Calculated properties

We ran DFT (PBEsol) on LiNbRuPb [F-43m] (remark: without LO-TO splitting) and found that its top zone-centre optical mode is 394 cm^-1. When Co2CuAl4 [R-3m] is calculated with MACE-MPA-0 (machine-learned potential) (remark: without LO-TO splitting), the top zone-centre optical mode is 336 cm^-1. We ran CHGNet 0.3.0 (machine-learned potential) on a free-standing 2D crystal of HfZrS2Te2 (remark: without LO-TO splitting) and found that its top zone-centre optical mode is 243 cm^-1. When Fe3GaTl2 [P4/mmm] is calculated with DFT (PBEsol) (remark: without LO-TO splitting), the top zone-centre optical mode is 252 cm^-1. We ran PET-OMat-S (machine-learned potential) on BaGdS2 [R-3m] (remark: without LO-TO splitting) and found that its top zone-centre optical mode is 256 cm^-1. We ran DFT (PBEsol) on YMnGe2 [Cmcm] (remark: not the ground state; without LO-TO splitting) and found that its top zone-centre optical mode is 332 cm^-1. We ran PET-OMAD-S (machine-learned potential) on Y5SiS4 [I4/m] (remark: without LO-TO splitting) and found that its top zone-centre optical mode is 338 cm^-1. We ran PET-OMat-S (machine-learned potential) on CoNi12Li3 [P4/mmm] (remark: without LO-TO splitting) and found that its top zone-centre optical mode is 478 cm^-1. When Ba3Ta2O3S4 [P6_3] is calculated with CHGNet 0.3.0 (machine-learned potential) (remark: without LO-TO splitting), the top zone-centre optical mode is 741 cm^-1. When AuSbSn [R-3m] is calculated with PET-OMat-S (machine-learned potential) (remark: without LO-TO splitting), the top zone-centre optical mode is 129 cm^-1. When In6AlAs2Sb5 [Cm] is calculated with SevenNet-0 (machine-learned potential) (remark: without LO-TO splitting), the top zone-centre optical mode is 278 cm^-1. When In6BP2Sb5 [R3m] is calculated with PET-MAD-S 1.6 (machine-learned potential) (remark: without LO-TO splitting), the top zone-centre optical mode is 682 cm^-1.